Calculated properties

AgCuI2 (space group P-4m2, No. 115)
functional: DFT (PBEsol)
remark: doubtful: the cell and its end members may not have kept one structure
alloy formation enthalpy from the F-43m parent compounds CuI and AgI: 8.936 meV/atom